Computed values

Formula, Symmetry, Method, Reflectance (450 nm) [%], Reflectance (550 nm) [%], Reflectance (633 nm) [%], Reflectance (650 nm) [%]
LaAu₃Al, "P6₃/mmc, hexagonal", r2SCAN, 53, 58, 61, 62
LaRh4Bi12, Im-3, r2SCAN+rVV10, 60, 62, 64, 63
La₂Ir₄Sn₃Sb, "P-4m2, tetragonal", r2SCAN, 42, 46, 48, 48
Zr₄TiBi, "C2/c, monoclinic", r2SCAN, 51, 55, 57, 57
Zr2Cu2Au, P4/mbm, r2SCAN, 47, 45, 51, 50
Ba₂Y₃S₆, "C2/m, monoclinic", r2SCAN+rVV10, 16, 12, 10, 10
Sc₂MgTiC, "P4/mmm, tetragonal", r2SCAN, 49, 47, 47, 47
Pd₉InBi₂, "P4/mmm, tetragonal", r2SCAN, 65, 66, 67, 67
Ca₂AuZn₂, "C2/m, monoclinic", r2SCAN, 58, 64, 69, 69
Rh₄Zn₃As, "P4/mmm, tetragonal", r2SCAN, 54, 53, 52, 52
Ti₂CuSi₄, "Cmcm, orthorhombic", r2SCAN, 51, 52, 53, 54
Ag₂PtBr₅, "Cmcm, orthorhombic", r2SCAN+rVV10, 17, 23, 31, 31